With DFT (r2SCAN), we obtain for Co substituting for Ir at the Σ5 (310)[001] symmetric tilt grain boundary in CsCl-type IrAl (substituting on the most compressed Ir site, one solute atom per 0.85 nm²) (remark: not checked against measurements) a segregation energy from a substitutional site in bulk IrAl (negative if bound) of 0.34 eV.